Simulation summary

[r²SCAN] Ta at the fcc Cu Σ17(410)[001] symmetric tilt grain boundary, lowest-energy site, one solute atom per 0.79 nm²: nearest Cu neighbor distance of the Ta solute = 2.66 angstrom, atoms-in-molecules (AIM) charge of the Ta solute atom = 1.27 e, Ta solute Voronoi volume = 15.0 Å3